rMS-RPBEl predicts that Ba2NbS2Se2 (space group I4/mmm) has a heat of formation of -1.58 eV atom⁻¹. HSE06 gives rhombohedral ordered Ga$_{0.5}$Al$_{0.5}$P (space group R3m, rhombohedral) (biaxially strained by -0.75% in the (0001) plane) an atomic volume of 20.2 Å3/atom.